Simulation summary

When substitutional Al on the Si site in 10H-silicon carbide in P3m1 (site 1b at 1/3 2/3 0.1, in the growth that favours it most) is calculated with r2SCAN with HSE06 band edges (remark: further charges may be stable), the defect formation energy at mid-gap is 0.69 eV.

When a neutral missing Si atom in A15 trivanadium silicide in Pm3̄n (Si-rich) is calculated with r²SCAN (remark: ends as V on Si's site beside a vacancy of V), the formation energy before relaxation is 5.40 eV.

When substitutional F on the Te site in CsHoZnTe₃ in Cmcm (site 8f at 0 0.38 0.56, in the growth that favours it most) is calculated with r2SCAN+rVV10 with HSE06 band edges (remark: further charges may be stable), the defect formation energy at mid-gap is 1.55 eV.

We ran DD-RSH-CAM on substitutional Li on the Ca site in olivine-type calcium orthogermanate (site 4a at 0 0 0) (remark: further charges may be stable) and found that its emission bandwidth at 300 K for electron capture by a center of charge 0 is 0.80 eV.

We ran r²SCAN on the (001) surface of La5Sn2O12 in C2/m (ending in half a plane of La over 2 O and La) and found that its scalar surface stress ½ Tr f (positive if tensile) is 0.8 N/m.

When P in dilute solid solution in TiGeSi in C2/c is calculated with r²SCAN (remark: it replaces Si), the solution energy at the solubility limit is 0.46 eV and the volume change is -1.4 Å³ per solute atom.

When CdZnSe2 in Pmn21 is calculated with r2SCAN+rVV10 with HSE06 band edges, the p-type pinning energy E_pin(p) − E_VBM is -0.45 eV and the E_C − E_F at the n-type dopability limit is -0.40 eV.

When the (0001) Sc₆FeGa₂ surface in P6̄2m (outermost layer Sc₃Ga₂, subsurface Sc₃Fe) is calculated with r²SCAN, the work function Φ is 3.1 eV.

When substitutional Ba on the Hf site adjacent to substitutional S on the O site in monoclinic hafnium oxide is calculated with HSE06, the (2+/0) level relative to the valence band maximum is 2.31 eV, the (2+/0) level's depth below the conduction band minimum is 3.38 eV, the (0/2−) level relative to the valence band maximum is 2.75 eV and the (0/2−) level's depth below the conduction band minimum is 2.93 eV.

When the (112̄0) CoAl₆Si₂ surface in P6̄2m (outermost layer Al, subsurface 2 Al and, on the other side, outermost layer Al, subsurface 2 Al and CoSi₂) is calculated with r²SCAN, the averaged surface energy E_surf is 1.24 J m⁻² and the average tensile surface stress (τ_11 + τ_22)/2 is 1.0 N/m.

We ran r2SCAN+rVV10 on silver(II) fluorosulfate in P1̄ and found that its layer height h from lowest to highest nucleus is 6.50 Å, its bulk layer spacing d is 7.00 Å and its d_min (interlayer, atom to atom) is 2.88 Å.

We ran r²SCAN on the (Te_W + W_Te) defect complex in Rb₂W₃O₉(TeO₃) in P31c (charge: 0) and found that its antisite pair formation energy (nearby sites) is 1.71 eV.

When substitutional F on the Te site in AgIn₂SbTe₂ in Cmc2₁ (in the growth that favours it most) is calculated with r2SCAN+rVV10 with HSE06 band edges, the energy of formation for net charge +1 with the electron chemical potential at the VBM is 1.64 eV, the energy of formation for net charge 0 with the electron chemical potential at the VBM is 1.28 eV, the energy of formation for net charge -1 with the electron chemical potential at the VBM is 1.35 eV, the energy of formation for net charge -2 with the electron chemical potential at the VBM is 2.12 eV and the energy of formation for net charge -3 with the electron chemical potential at the VBM is 3.07 eV.

When Cu migration by the interstitial mechanism in BN in F-43m (zinc-blende, charge +1) is calculated with HSE06, the migration energy (E_m) for three-dimensional transport is 0.45 eV.

We ran r2SCAN with HSE06 band edges on a missing O atom in CaZrV₂O₈ in I4̄m2 (site 8i at 0.32 0 0.06) (remark: further charges may be stable) and found that its (2+/+) level relative to the valence band maximum is 3.04 eV, its (2+/+) level's depth below the conduction band minimum is 0.95 eV, its (+/0) level relative to the valence band maximum is 3.68 eV and its (+/0) level's depth below the conduction band minimum is 0.30 eV.

We ran r2SCAN+rVV10 with HSE06 band edges on interstitial H in RbNaS in P4/nmm and found that its (+/0) level relative to the valence band maximum is 2.00 eV and its (+/0) level's depth below the conduction band minimum is 1.46 eV.

When the (010) C₇H₃AgN₂O₆ surface in P2₁/c (outermost layer O, subsurface ON, from the bulk band edges) is calculated with HSE06, the ionization potential is 7.1 eV.

When a random alloy of Sn0.619Zr0.381O2 in P42/mnm is calculated with r²SCAN, the energy of mixing is 18.6 meV atom⁻¹, the mixing enthalpy interaction parameter is 0.236 eV per shared site, the ρ is 6.26 g/cc and the relative volume of mixing ΔV_mix/V_Vegard is 0.2 %.

We ran r²SCAN on substitutional C on the O site adjacent to a H interstitial in bixbyite indium oxide in Ia3̄ (remark: the host may rearrange around C_O–H_i(+5); C_O–H_i(+5) may not be converged; the host may rearrange around C_O(+4)) and found that its E_bind (C_O⁴⁺ + Hᵢ⁺ ⇌ (C_O–Hᵢ)⁵⁺, energy cost of separating the pair) is -1.07 eV.

We ran r²SCAN on the (001) surface of La12MgIn3 in P4/mmm (ending in 2 La over LaMg) and found that its work function Φ is 2.9 eV.

When a missing N atom in Sr₂VN₃ in C2/c (site 8f at 0.22 0.34 0.37, in the growth that favours it most) is calculated with r2SCAN with HSE06 band edges (remark: further charges may be stable), the energy of formation for net charge +3 with the electron chemical potential at the VBM is -3.07 eV, the energy of formation for net charge +2 with the electron chemical potential at the VBM is -2.10 eV and the energy of formation for net charge +1 with the electron chemical potential at the VBM is -1.31 eV.

We ran r2SCAN with HSE06 band edges on substitutional N on the O site in rosiaite-type calcium metaantimonate (remark: further charges may be stable) and found that its (0/−) level relative to the valence band maximum is 3.10 eV and its (0/−) level's depth below the conduction band minimum is 1.68 eV.

When the (100) surface of BaMg2Sn2 in P4/nmm (ending in BaMg2Sn2 over BaMg2Sn2) is calculated with r²SCAN, the work function Φ is 3.5 eV.

We ran r2SCAN with HSE06 band edges on a Mo-on-Ca antisite in Sr₂CaMoO₆ in P2₁/c (in the growth that favours it most) (remark: further charges may be stable) and found that its defect formation energy at mid-gap is -5.54 eV.